TM run on L12 AgCu3 in Pm-3m (remark: doubtful: it includes the strain energy of another functional's geometry) finished: formation energy per atom = 0.09 eV atom⁻¹
EAM (force field) run on Al3Co in P4_2/mnm finished: mean atomic volume = 14.9 A^3/atom
DFT-PBEsol run on Pt4Ru5 (001) in I4/mmm, 7.6 Å slab (remark: doubtful) finished: DOS within ~0.2 eV of E_F = 1.146 states/eV per atom
rev-vdW-DF2 run on InSSb in Cm, freestanding sheet, thickness 1 layer finished: calculated band-gap energy = 1.21 eV
SG4 run on MgRuGa, (110) film, about 14 Å thick, with Sn for the outermost Ga finished: work function φ = 4.26 eV
TASK run on As2Cd (001) in P4_12_12, 20.6 Å slab finished: EA = 2.85 eV
DFT-r2SCAN run on Co2La2Si in R-3m, neutral Si vacancy (V_Si), supercell of 35 atoms finished: DOS within ~0.4 eV of E_F = 0.990 states/eV per atom
HSE06+D3(BJ) run on TaMoS3Se in R3m (remark: doubtful: the cells may differ in a second way, such as a distortion that only some of them made, so their differences needn't come from the stated change) finished: DOS within ~0.4 eV of E_F = 0.309 states/eV per atom
DFT-r2SCAN run on PtNi5Al6 in Pmmm, neutral Ni vacancy (site 3 of 3), 24-atom cell finished: DOS within ~0.4 eV of E_F = 0.387 states/eV per atom
DFT-PBEsol run on As2Ba3S8 in P-3m1 finished: strong-absorption onset (α = 10 μm⁻¹) = 2.798 eV, reflectivity at 589 nm = 23.24 %, n at 589 nm = 2.844, imaginary part of the refractive index at 589 nm = 0.210, n at 193 nm = 1.981, imaginary part of the refractive index at 193 nm = 2.183
DSH run on BaS in P6_3/mmc finished: calculated band-gap energy = 3.52 eV [observed: BaS (rock salt, Fm-3m): band gap = 3.8 eV]
SCAN0 run on O2SrTl2 in R-3m finished: calculated max. energy gap near E_F = 3.358 eV, calculated energy separation between the highest filled and lowest empty states = 3.358 eV
SevenNet-l3i5+D3(BJ) (machine-learned potential) run on GaIn5P3Sb3 in P3m1, Sn-on-Sb substitution (Sn_Sb) (site 1 of 3), 1 of 9 replaced finished: substitutional energy = 0.32 eV
DFT-HSE06 run on TaRuAu in I4mm, (110) surface, 7.0 Å film (remark: doubtful: it includes the strain energy of another functional's geometry) finished: surface formation energy = 2.16 J m-2
DFT-HSE06 run on Fr2Zn2Te3 in C2/m, (010) surface, 6.7 Å film (remark: doubtful: the cell's symmetry or starting geometry may have kept it from a lower structure) finished: surface formation energy = 0.14 J m-2
DFT (LDA) run on Br6K2V (111) in Fm-3m, 17.6 Å slab finished: DOS within ~0.2 eV of E_F = 0.740 states/eV per atom, spin polarization P close to the Fermi level = 100 %, largest local spin magnetic moment μ_spin = 1.032 Bohr magnetons
DFT (LDA) run on Cu2O5Y2 (100) in C2/m, 5.7 Å slab (remark: doubtful: it includes the strain energy of another functional's geometry) finished: surface formation energy = 1.01 J m-2
PBE0-1/3 run on Cd4HgSeTe4 in Cm, Zn-on-Cd substitution (Zn_Cd) (site 4 of 4), 1 of 12 replaced finished: calculated max. energy gap near E_F = 1.956 eV, calculated energy separation between the highest filled and lowest empty states = 1.956 eV
DFT-PBEsol run on AsMnRu2 (110) in Fm-3m, 6.3 Å slab finished: work function φ = 4.57 eV
DFT-PBEsol run on F4Tl2V in I4/mmm finished: mean atomic volume = 16.7 A^3/atom
PET-OMat-S (machine-learned potential) run on Ir3Zn in Imm2, (100) surface, 4.1 Å film finished: surface formation energy = 2.34 J m-2
r2SCAN+SOC run on YAuSi in P-6m2, neutral Si-on-Au antisite, 36-atom cell, from the pure elements finished: formation energy = 0.64 eV
r2SCAN+rVV10 run on SbScSnTe4 in Cm finished: calculated band-gap energy = 0.47 eV
DFT (LDA) run on Ag2AlBO4 in I-4 (remark: doubtful) finished: m_h* (harmonic average over directions) = 4.007 m_e